formula  case  functional  shortest bond length from Hf to the ligand's phosphoryl O [Å]  longest bond length from Hf to the ligand's phosphoryl O [Å]  shortest Hf–OH bond length [Å]  maximum Hf–OH bond distance [Å]  Hf–O(water) bond distance [Å]
aqueous [Hf(HPO4)(OH)2(H2O)3]  pentagonal bipyramidal, singlet, ligand bound by 2 phosphoryl O, protonated at phosphoryl O; ligand, in any protonation state: phosphate  B3LYP-D4/C-PCM with no outer waters  2.191  2.202  1.994  2.031  2.312